Within r²SCAN, the 193Ir Mössbauer parameters of Sr2IrPt3Sb4 (space group #115) is found to have an Ir quadrupole splitting of -0.16 mm/s, an iridium electric field gradient (Vzz) of -1.06 ×10²¹ V/m² and an iridium electric field gradient (EFG) asymmetry parameter of 0.00. Within r²SCAN, Ag2AuAl (space group P4/nmm) is found to have a gold electric field gradient (Vzz) of 2.05 ×10²¹ V/m², a gold electric field gradient (EFG) asymmetry parameter of 0.00, a magnitude of the Au quadrupole coupling constant of 27.0 MHz and a highest Au NQR frequency of 13.5 MHz. Within r²SCAN, MnSbO4 (space group Cmmm) is found to have a Néel temperature of 80 K and a mean-field ordering temperature of 208 K. The 197Au Mössbauer parameters of ordered Ba0.25Sr0.75Au (space group #229) was studied in r²SCAN, where its Au quadrupole splitting equals 0.96 mm/s, its gold electric field gradient (Vzz) equals 9.06 ×10²¹ V/m² and its gold electric field gradient (EFG) asymmetry parameter equals 0.00. amorphous Ti0.9Sn0.1O2 on GaN was studied in r2SCAN with hybrid band edges (remark: a learned potential made the glass; this method failed a lab check: barrier for electrons), where its conduction band offset (barrier for electrons) equals 0.452 eV. Within r²SCAN, Ti6Rh5Au (space group #71) is found to have a gold electric field gradient (Vzz) of 8.01 ×10²¹ V/m², a gold electric field gradient (EFG) asymmetry parameter of 0.15, a magnitude of the Au quadrupole coupling constant of 106 MHz and a highest Au NQR frequency of 53.2 MHz. LaPd2Zn3 (space group #191) was studied in r²SCAN, where its lowest plasmon frequency equals 11.21 eV and its spectral width of the hyperbolic regime equals 0.00 eV. MgPt5Ge (space group #123) was studied in r²SCAN, where its spectral width of the hyperbolic regime equals 0.00 eV. Within r2SCAN+rVV10, the 197Au Mössbauer spectrum of CuAuBr4 (space group C2/c) is found to have an Au quadrupole splitting of -0.45 mm/s, a gold electric field gradient (Vzz) of -3.72 ×10²¹ V/m² and a gold electric field gradient (EFG) asymmetry parameter of 0.91. Within r2SCAN+U+rVV10 shifted to the HSE06 gap, Cs2NiI4 (space group P4/mmm) is found to have a theoretical absorption onset relative to the band gap of 0.36 eV, a direct absorption onset at α = 10 μm⁻¹ of 3.02 eV, a linear absorption coefficient (direct transitions, 589 nm) of 0.00 per μm and a theoretical maximum power conversion efficiency of a 0.5 μm thick solar cell from direct absorption of 10.5 %. The Nd_Ba defect in BaMg3(CO3)4 (space group #155) was studied in r2SCAN with HSE06 band edges (remark: further charges may be stable), where its zero-phonon line for hole capture in charge state -1 equals 5.01 eV. Within r²SCAN, Ti6IrPd (space group #139) is found to have an iridium electric field gradient (Vzz) of -27.2 ×10²¹ V/m², an iridium electric field gradient (EFG) asymmetry parameter of 0.00, a magnitude of the Ir quadrupole coupling constant of 536 MHz and a highest Ir NQR frequency of 268 MHz. YIr2Ga2 (space group #139) was studied in r²SCAN, where its iridium electric field gradient (Vzz) equals -14.8 ×10²¹ V/m², its iridium electric field gradient (EFG) asymmetry parameter equals 0.00, its magnitude of the Ir quadrupole coupling constant equals 293 MHz and its highest Ir NQR frequency equals 146 MHz. glassy SbSe (atomic ratio Sb:Se = 24:76) was studied in r2SCAN+D3 (remark: a learned potential made the glass; the network and its density may be an artifact of the potential), where its energy of formation per atom equals -0.065 eV atom⁻¹. Within r²SCAN, the 197Au Mössbauer parameters of KCdAu3(CN)6 (space group #149) is found to have an Au quadrupole splitting of -9.16 mm/s, a gold electric field gradient (Vzz) of -86.3 ×10²¹ V/m² and a gold electric field gradient (EFG) asymmetry parameter of 0.06. Within r2SCAN+SOC, CrCo2GaC (space group #123) is found to have a m_orb(Cr) for M ∥ c of 0.003 Bohr magnetons, a m_orb(Co) for M ∥ c of 0.026 Bohr magnetons and a Cr orbital magnetic moment (spin quantization axis along a) of 0.016 Bohr magnetons. Within r²SCAN, SnVSe2 (space group #187) is found to have a Néel temperature of 85 K and a velocity of the slowest spin waves of 35 km/s. Within r2SCAN+rVV10 shifted to the HSE06 gap, CsSBr2 (space group #5) is found to have an Abbe number Vd of 5.4. Within r²SCAN, Sc3W on top of a-SiO2 (remark: a learned potential made the glass; the effective work function missed its lab check) is found to have a work of adhesion Wad for rigid separation of 3.379 J/m². La6Co2Ir (space group P-31m) was studied in r2SCAN+rVV10, where its universal elastic anisotropy index equals 3.5. Within r²SCAN, AgAlSiS4 (space group I-4) is found to have an rms displacement of Ag along c at 298 K of 0.152 Å, an rms vibrational amplitude of silver in a direction perpendicular to c at 298 K of 0.147 Å, an rms displacement of Al along c at 298 K of 0.101 Å, an rms vibrational amplitude of aluminum in a direction perpendicular to c at 298 K of 0.097 Å, an rms displacement of Si along c at 298 K of 0.092 Å and an rms vibrational amplitude of silicon in a direction perpendicular to c at 298 K of 0.096 Å. The 197Au Mössbauer parameters of V2Rh2Au (space group #127) was studied in r²SCAN, where its gold electric field gradient (EFG) asymmetry parameter equals 0.00. CaAu2Al2 (space group I4/mmm) was studied in r²SCAN, where its gold electric field gradient (Vzz) equals -5.77 ×10²¹ V/m² and its gold electric field gradient (EFG) asymmetry parameter equals 0.00. Within r2SCAN+SOC, mobile electrons in CaZnGe (space group #187) (remark: The undoped crystal's own electrons and holes change the coefficient by 10 μV/K or more up to 10²¹ per cm³ at 300 K, up to 10²¹ at 600 K and up to 10²¹ at 900 K, and the second set's often at heavier doping and lower temperature too. Those values, of which some even have their sign reversed, hang on the overlap, and on giving electrons and holes the same relaxation time. r2SCAN can close a real gap. HSE06 gives these bands no gap) is found to have a Seebeck coefficient S at T = 300 K and doping concentration 1e+21 cm⁻³ of -6 μV/K.